RPBE run on the bcc Mo(110) / B20 CoSi(001) junction, listed from the bottom up, matched at 8:3 surface cells, strained by up to 2.2%, each crystal's close-packed rows turned from the last one's by 10° (remark: the same calculation in r2SCAN missed its lab check; an idealized interface) finished: work of adhesion between the lower Mo and the upper CoSi = 3.22 J/m^2
PBEsol run on bcc Mo(110) / 4 atomic planes of fcc Al(111) / bcc Mo(110) junction, listed from the bottom up, strained by up to 2.8%, close-packed rows parallel (remark: the same calculation in r2SCAN missed its lab check; an idealized interface; a layer is distorted or partly rebuilt) finished: thermodynamic work of adhesion, Al/upper Mo interface = 4.07 J/m^2
r²SCAN run on coincidence interface of Ru(0001) with O-terminated α-quartz SiO2(0001), matched at 13:4 surface cells, rotated by 13.9°, SiO2 strained by -0.9% and -0.9% (remark: this method missed its lab check; an idealized interface; the bare oxygen-rich face may have a lower form) finished: work of adhesion of the interface = 4.32 J/m^2
RPBE run on coincidence interface of RhAl(110) with O-terminated α-quartz SiO2(0001), matched at 10:6 surface cells, rotated by 0°, SiO2 strained by 0.9% and -1.1% (remark: the same calculation in r2SCAN missed its lab check; an idealized interface; a lower structure may exist; the partner has distorted; the bare oxygen-rich face may have a lower form) finished: work of adhesion of the interface = 3.91 J/m^2, work of separation W_sep without interfacial atom transfer = 4.15 J/m^2
r²SCAN run on bcc W(110) / 6 atomic planes of Ta-terminated anti-CdI2-type Ta2N(0001) / bcc W(110) junction, listed from the bottom up, matched at 9:8:9 surface cells, strained by up to 2.1%, close-packed rows parallel (remark: this method missed its lab check; an idealized interface) finished: adhesion strength as work of adhesion, Ta2N to overlying W = 6.18 J/m^2
PBEsol run on coincidence interface of Cu(111) with Ta-terminated rock-salt TaN(111), matched at 13:9 surface cells, rotated by 13.9°, TaN strained by -2.3% and -2.3% (remark: the same calculation in r2SCAN missed its lab check; an idealized interface; the partner has distorted) finished: work of adhesion of the interface = 4.32 J/m^2
RPBE run on hcp Ru(0001) / 3 atomic planes of Ta-terminated rock-salt TaN(111) / fcc Rh(111) junction, listed from the bottom up, matched at 4:3:4 surface cells, strained by up to 0.3%, each crystal's close-packed rows turned from the last one's by 30° then 30° (remark: the same calculation in r2SCAN missed its lab check; an idealized interface) finished: work of adhesion W_ad between the bottom Ru layer and the TaN = 5.16 J/m^2, adhesion strength as work of adhesion, TaN to overlying Rh = 5.19 J/m^2
rev-vdW-DF2 run on fcc Cu(111) / one sheet of graphene / hcp Ru(0001) junction, listed from the bottom up, matched at 16:16:13 surface cells, strained by up to 1.8%, each crystal's close-packed rows turned from the last one's by 0° then 14°, taking the sheet's zigzag rows (remark: the same calculation in r2SCAN missed its lab check; an idealized interface) finished: work of adhesion (between the lower Cu and the graphene) = 0.54 J/m², work of adhesion (between the graphene and the upper Ru) = 0.97 J/m²
r²SCAN run on bcc Mo(110) / 4 atomic planes of W2N (fcc metal with ordered N in half of its octahedral holes)(001) / bcc Mo(110) junction, listed from the bottom up, matched at 8:3:8 surface cells, strained by up to 2.6%, each crystal's close-packed rows turned from the last one's by 8° then 8° (remark: this method missed its lab check; an idealized interface; a layer is distorted or partly rebuilt; a lower structure may exist) finished: adhesion strength as work of adhesion, W2N to overlying Mo = 4.86 J/m^2
r²SCAN run on bcc Mo(110) / Ca-terminated CrB-type CaSi(010) junction, listed from the bottom up, matched at 15:6 surface cells, strained by up to 0.5%, each crystal's close-packed rows turned from the last one's by 19° (remark: this method missed its lab check; an idealized interface; a lower structure may exist) finished: work of adhesion between the lower Mo and the upper CaSi = 1.53 J/m^2
RPA run on Cu(111) under a methylated silica monolayer that faces it with 4 methyl groups per Si8O12 cell, a model of a low-k dielectric (remark: not checked against measurements; an idealized interface; sensitive to the k-points) finished: work of adhesion of the interface = 0.102 J/m^2
r²SCAN run on stack of Ti-terminated rock-salt TiN(111) (bottom) and fcc Ir(111) (top), listed from the bottom up, matched at 13:16 surface cells, strained by up to 0.4%, each crystal's close-packed rows turned from the last one's by 14° (remark: this method missed its lab check; an idealized interface) finished: work of adhesion between TiN (bottom) and Ir (top) = 5.87 J/m^2
PBEsol run on the hcp Ru(0001) / I4/mmm Al4Ca(100) junction, listed from the bottom up, matched at 29:4 surface cells, strained by up to 2.2%, each crystal's close-packed rows turned from the last one's by 9° (remark: the same calculation in r2SCAN missed its lab check; an idealized interface) finished: work of adhesion between the lower Ru and the upper Al4Ca = 3.65 J/m^2
RPBE run on the N-terminated rock-salt TiN(111) / Al-terminated θ-CuAl2(110) junction, listed from the bottom up, matched at 19:7 surface cells, strained by up to 1.4%, each crystal's close-packed rows turned from the last one's by 10° (remark: the same calculation in r2SCAN missed its lab check; an idealized interface; a layer is distorted or partly rebuilt; a lower structure may exist) finished: adhesion energy of CuAl2 on TiN = 1.97 J/m^2
PBEsol run on C11b WSi2(110) / 4 atomic planes of hcp Ru(0001) / C11b WSi2(110) junction, listed from the bottom up, matched at 1:3:1 surface cells, strained by up to 2.5%, close-packed rows parallel (remark: the same calculation in r2SCAN missed its lab check; an idealized interface; a lower structure may exist) finished: work of adhesion of the interface between Ru and the upper WSi2 = 5.12 J/m^2
PBEsol run on the CsCl-type RuAl(110) / 4 atomic planes of rock-salt TiN(001) / CsCl-type RuAl(110) junction, listed from the bottom up, matched at 7:10:7 surface cells, strained by up to 0.9%, each crystal's close-packed rows turned from the last one's by 9° then 9° (remark: the same calculation in r2SCAN missed its lab check; an idealized interface; a lower structure may exist) finished: work of adhesion between the TiN and the upper RuAl = 2.25 J/m^2
RPBE run on the L12 Al3Sc(111) / 4 atomic planes of W2N (fcc metal with ordered N in half of its octahedral holes)(001) / L12 Al3Sc(111) junction, listed from the bottom up, matched at 3:5:3 surface cells, strained by up to 3.1%, close-packed rows parallel, the two leads twinned (remark: the same calculation in r2SCAN missed its lab check; an idealized interface) finished: work of adhesion between the W2N and the upper Al3Sc = 2.25 J/m^2
r²SCAN run on contact between the (111) face of face-centered cubic copper and the (010) face of Al8Mo3 in space group C2/m, listed from the bottom up, matched at 16:1 surface cells, strained by up to 2.9%, each crystal's close-packed rows turned from the last one's by 1° (remark: this method missed its lab check; an idealized interface; it has moments that may be an artifact) finished: work of adhesion between the lower Cu and the upper Al8Mo3 = 2.99 J/m^2
PBEsol run on Ti(0001)/Rh(111) interface (hcp/fcc), listed from the bottom up, matched at 13:16 surface cells, strained by up to 0.8%, each crystal's close-packed rows turned from the last one's by 14° (remark: the same calculation in r2SCAN missed its lab check; an idealized interface) finished: work of adhesion between the lower Ti and the upper Rh = 5.69 J/m^2
PBEsol run on hcp Ru(0001) / Rh2Si-terminated MnP-type RhSi(101) junction, listed from the bottom up, matched at 12:3 surface cells, strained by up to 2.1%, close-packed rows parallel (remark: the same calculation in r2SCAN missed its lab check; an idealized interface) finished: work of adhesion between the lower Ru and the upper RhSi = 4.05 J/m^2
RPBE run on the fcc Cu(111) / B20 PtAl(001) junction, listed from the bottom up, matched at 17:4 surface cells, strained by up to 1.9%, each crystal's close-packed rows turned from the last one's by 6° (remark: the same calculation in r2SCAN missed its lab check; an idealized interface) finished: work of adhesion between the lower Cu and the upper PtAl = 1.70 J/m^2
r²SCAN run on Mo(110) under a methylated silica monolayer that faces it with 4 methyl groups per Si8O12 cell, a model of a low-k dielectric (remark: not checked against measurements; an idealized interface) finished: work of adhesion of the interface = 0.036 J/m^2
RPBE run on the coincidence interface of B20 CoSi(001) with TiN(001), matched at 4:9 surface cells, rotated by 0°, TiN strained by -2.4% and -2.4% (remark: the same calculation in r2SCAN missed its lab check; an idealized interface; the interface was relaxed in a higher electronic state; its electronic or magnetic state is unsure) finished: work of adhesion of the interface = 0.73 J/m^2
r²SCAN run on coincidence interface of Rh(111) with two sheets of graphene, matched at 13:16 surface cells, rotated by 13.9°, graphene strained by -1.6% and -1.6% (remark: this method missed its lab check; an idealized interface; its electronic or magnetic state is unsure) finished: work of adhesion of the interface = 0.12 J/m^2